With scalar-relativistic LDA, we obtain for an isolated pair of neutral B and Lu atoms (lowest electronic state found, head-on collision, by centre-of-mass energy) (remark: not checked against measurements) an internuclear separation at closest approach for E = 1 eV of 1.570 angstrom, an internuclear separation at closest approach for E = 3 eV of 1.449 angstrom, an internuclear separation at closest approach for E = 10 eV of 1.246 angstrom, an internuclear separation at closest approach for E = 30 eV of 1.037 angstrom, an internuclear separation at closest approach for E = 100 eV of 0.811 angstrom and an internuclear separation at closest approach for E = 300 eV of 0.604 angstrom.
With scalar-relativistic CCSD(T), we obtain for a pair of neutral Al and Hf atoms in vacuum (head-on impact, CM-frame energies, lowest electronic state obtained) (remark: not checked against measurements; lacks spin-orbit coupling, which matters here) an internuclear separation at closest approach for E = 10 eV of 1.589 angstrom, an internuclear separation at closest approach for E = 30 eV of 1.318 angstrom and an internuclear separation at closest approach for E = 100 eV of 1.033 angstrom.
Calculations on a pair of neutral V and Nb atoms in vacuum (head-on impact, CM-frame energies, lowest electronic state obtained) with scalar-relativistic LDA (remark: not checked against measurements) yield an internuclear separation at closest approach for E = 1000 eV of 0.579 angstrom and an internuclear separation at closest approach for E = 3000 eV of 0.3998 angstrom.
Calculations on a pair of neutral Zr and Re atoms in vacuum (head-on impact, CM-frame energies, lowest electronic state obtained) with scalar-relativistic CCSD(T) (remark: not checked against measurements) yield an internuclear separation at closest approach for E = 300 eV of 0.940 angstrom and an internuclear separation at closest approach for E = 1000 eV of 0.707 angstrom.
Calculations on a pair of neutral V and Os atoms in vacuum (head-on impact, CM-frame energies, lowest electronic state obtained) with scalar-relativistic CCSD(T) (remark: not checked against measurements) yield an internuclear separation at closest approach for E = 300 eV of 0.841 angstrom, an internuclear separation at closest approach for E = 1000 eV of 0.632 angstrom and an internuclear separation at closest approach for E = 3000 eV of 0.4542 angstrom.
With scalar-relativistic r²SCAN, we obtain for a pair of neutral Cr and Pt atoms in vacuum (head-on impact, CM-frame energies, lowest electronic state obtained) (remark: not checked against measurements; lacks spin-orbit coupling, which matters here) an internuclear separation at closest approach for E = 1 eV of 1.720 angstrom, an internuclear separation at closest approach for E = 3 eV of 1.649 angstrom, an internuclear separation at closest approach for E = 10 eV of 1.502 angstrom, an internuclear separation at closest approach for E = 30 eV of 1.311 angstrom and an internuclear separation at closest approach for E = 100 eV of 1.073 angstrom.
Calculations on a pair of neutral P and Xe atoms in vacuum (head-on impact, CM-frame energies, lowest electronic state obtained) with scalar-relativistic Hartree-Fock (remark: not checked against measurements) yield an internuclear separation at closest approach for E = 1000 eV of 0.578 angstrom and an internuclear separation at closest approach for E = 3000 eV of 0.3864 angstrom.
With scalar-relativistic LDA, we obtain for a pair of neutral Lu and Ir atoms in vacuum (head-on impact, CM-frame energies, lowest electronic state obtained) (remark: not checked against measurements) an internuclear separation at closest approach for E = 300 eV of 0.974 angstrom, an internuclear separation at closest approach for E = 1000 eV of 0.755 angstrom and an internuclear separation at closest approach for E = 3000 eV of 0.576 angstrom.
Calculations on an isolated pair of neutral Ag and Hf atoms (lowest electronic state found, head-on collision, by centre-of-mass energy) with scalar-relativistic ωB97M-V (remark: not checked against measurements; lacks spin-orbit coupling, which matters here) yield an internuclear separation at closest approach for E = 1 eV of 2.103 angstrom, an internuclear separation at closest approach for E = 3 eV of 1.954 angstrom, an internuclear separation at closest approach for E = 10 eV of 1.711 angstrom, an internuclear separation at closest approach for E = 30 eV of 1.461 angstrom and an internuclear separation at closest approach for E = 100 eV of 1.189 angstrom.
Calculations on a pair of neutral C and Pd atoms in vacuum (head-on impact, CM-frame energies, lowest electronic state obtained) with scalar-relativistic CCSD(T) (remark: not checked against measurements) yield an internuclear separation at closest approach for E = 1 eV of 1.318 angstrom, an internuclear separation at closest approach for E = 3 eV of 1.266 angstrom, an internuclear separation at closest approach for E = 10 eV of 1.152 angstrom, an internuclear separation at closest approach for E = 30 eV of 0.995 angstrom, an internuclear separation at closest approach for E = 100 eV of 0.797 angstrom and an internuclear separation at closest approach for E = 300 eV of 0.614 angstrom.
Calculations on an isolated pair of neutral Na and Cr atoms (lowest electronic state found, head-on collision, by centre-of-mass energy) with scalar-relativistic MP2 (remark: not checked against measurements) yield an internuclear separation at closest approach for E = 3000 eV of 0.2615 angstrom.
With scalar-relativistic r²SCAN, we obtain for a pair of neutral Mg and Ga atoms in vacuum (head-on impact, CM-frame energies, lowest electronic state obtained) (remark: not checked against measurements) an internuclear separation at closest approach for E = 1 eV of 2.066 angstrom, an internuclear separation at closest approach for E = 3 eV of 1.827 angstrom, an internuclear separation at closest approach for E = 10 eV of 1.483 angstrom, an internuclear separation at closest approach for E = 30 eV of 1.169 angstrom, an internuclear separation at closest approach for E = 100 eV of 0.890 angstrom and an internuclear separation at closest approach for E = 300 eV of 0.674 angstrom.
With scalar-relativistic LDA, we obtain for a pair of neutral C and Cu atoms in vacuum (head-on impact, CM-frame energies, lowest electronic state obtained) (remark: not checked against measurements) an internuclear separation at closest approach for E = 1 eV of 1.278 angstrom, an internuclear separation at closest approach for E = 3 eV of 1.219 angstrom, an internuclear separation at closest approach for E = 10 eV of 1.090 angstrom, an internuclear separation at closest approach for E = 30 eV of 0.914 angstrom, an internuclear separation at closest approach for E = 100 eV of 0.700 angstrom and an internuclear separation at closest approach for E = 300 eV of 0.527 angstrom.
With scalar-relativistic MP2, we obtain for a pair of neutral He and Cs atoms in vacuum (head-on impact, CM-frame energies, lowest electronic state obtained) (remark: not checked against measurements) an internuclear separation at closest approach for E = 1 eV of 2.109 angstrom, an internuclear separation at closest approach for E = 3 eV of 1.769 angstrom, an internuclear separation at closest approach for E = 10 eV of 1.387 angstrom, an internuclear separation at closest approach for E = 30 eV of 1.033 angstrom, an internuclear separation at closest approach for E = 100 eV of 0.721 angstrom and an internuclear separation at closest approach for E = 300 eV of 0.4888 angstrom.
With scalar-relativistic r²SCAN, we obtain for a pair of neutral Ru and Ba atoms in vacuum (head-on impact, CM-frame energies, lowest electronic state obtained) (remark: not checked against measurements) an internuclear separation at closest approach for E = 1000 eV of 0.717 angstrom and an internuclear separation at closest approach for E = 3000 eV of 0.519 angstrom.
Calculations on an isolated pair of neutral Rh and Ta atoms (lowest electronic state found, head-on collision, by centre-of-mass energy) with scalar-relativistic PBE0 (remark: not checked against measurements) yield an internuclear separation at closest approach for E = 300 eV of 0.940 angstrom, an internuclear separation at closest approach for E = 1000 eV of 0.716 angstrom and an internuclear separation at closest approach for E = 3000 eV of 0.529 angstrom.
With scalar-relativistic LDA, we obtain for a pair of neutral Be and Ne atoms in vacuum (head-on impact, CM-frame energies, lowest electronic state obtained) (remark: not checked against measurements) an internuclear separation at closest approach for E = 1 eV of 1.588 angstrom, an internuclear separation at closest approach for E = 3 eV of 1.223 angstrom, an internuclear separation at closest approach for E = 10 eV of 0.969 angstrom, an internuclear separation at closest approach for E = 30 eV of 0.770 angstrom, an internuclear separation at closest approach for E = 100 eV of 0.561 angstrom and an internuclear separation at closest approach for E = 300 eV of 0.3617 angstrom.
With scalar-relativistic LDA, we obtain for a pair of neutral Sb and Hf atoms in vacuum (head-on impact, CM-frame energies, lowest electronic state obtained) (remark: not checked against measurements; lacks spin-orbit coupling, which matters here) an internuclear separation at closest approach for E = 1 eV of 1.956 angstrom, an internuclear separation at closest approach for E = 3 eV of 1.892 angstrom, an internuclear separation at closest approach for E = 10 eV of 1.741 angstrom, an internuclear separation at closest approach for E = 30 eV of 1.521 angstrom and an internuclear separation at closest approach for E = 100 eV of 1.238 angstrom.
With scalar-relativistic Hartree-Fock, we obtain for a pair of neutral Sb and Tl atoms in vacuum (head-on impact, CM-frame energies, lowest electronic state obtained) (remark: not checked against measurements; lacks spin-orbit coupling, which matters here) an internuclear separation at closest approach for E = 1 eV of 2.386 angstrom, an internuclear separation at closest approach for E = 3 eV of 2.166 angstrom, an internuclear separation at closest approach for E = 10 eV of 1.874 angstrom, an internuclear separation at closest approach for E = 30 eV of 1.589 angstrom and an internuclear separation at closest approach for E = 100 eV of 1.295 angstrom.
Calculations on a pair of neutral Pd and Sb atoms in vacuum (head-on impact, CM-frame energies, lowest electronic state obtained) with scalar-relativistic r²SCAN (remark: not checked against measurements) yield an internuclear separation at closest approach for E = 1 eV of 1.934 angstrom, an internuclear separation at closest approach for E = 3 eV of 1.851 angstrom, an internuclear separation at closest approach for E = 10 eV of 1.686 angstrom, an internuclear separation at closest approach for E = 30 eV of 1.479 angstrom, an internuclear separation at closest approach for E = 100 eV of 1.222 angstrom and an internuclear separation at closest approach for E = 300 eV of 0.970 angstrom.
Calculations on an isolated pair of neutral P and Rh atoms (lowest electronic state found, head-on collision, by centre-of-mass energy) with scalar-relativistic r²SCAN (remark: not checked against measurements) yield an internuclear separation at closest approach for E = 1 eV of 1.591 angstrom, an internuclear separation at closest approach for E = 3 eV of 1.532 angstrom, an internuclear separation at closest approach for E = 10 eV of 1.404 angstrom, an internuclear separation at closest approach for E = 30 eV of 1.226 angstrom, an internuclear separation at closest approach for E = 100 eV of 0.996 angstrom and an internuclear separation at closest approach for E = 300 eV of 0.777 angstrom.
Calculations on a pair of neutral Ca and Ag atoms in vacuum (head-on impact, CM-frame energies, lowest electronic state obtained) with scalar-relativistic r²SCAN (remark: not checked against measurements) yield an internuclear separation at closest approach for E = 1000 eV of 0.592 angstrom and an internuclear separation at closest approach for E = 3000 eV of 0.4031 angstrom.
Calculations on a pair of neutral Al and S atoms in vacuum (head-on impact, CM-frame energies, lowest electronic state obtained) with scalar-relativistic r²SCAN (remark: not checked against measurements) yield an internuclear separation at closest approach for E = 1 eV of 1.547 angstrom, an internuclear separation at closest approach for E = 3 eV of 1.492 angstrom, an internuclear separation at closest approach for E = 10 eV of 1.361 angstrom, an internuclear separation at closest approach for E = 30 eV of 1.154 angstrom, an internuclear separation at closest approach for E = 100 eV of 0.850 angstrom and an internuclear separation at closest approach for E = 300 eV of 0.612 angstrom.
With scalar-relativistic Hartree-Fock, we obtain for a pair of neutral Al and Si atoms in vacuum (head-on impact, CM-frame energies, lowest electronic state obtained) (remark: not checked against measurements) an internuclear separation at closest approach for E = 1 eV of 1.861 angstrom, an internuclear separation at closest approach for E = 3 eV of 1.733 angstrom, an internuclear separation at closest approach for E = 10 eV of 1.480 angstrom, an internuclear separation at closest approach for E = 30 eV of 1.161 angstrom, an internuclear separation at closest approach for E = 100 eV of 0.827 angstrom and an internuclear separation at closest approach for E = 300 eV of 0.601 angstrom.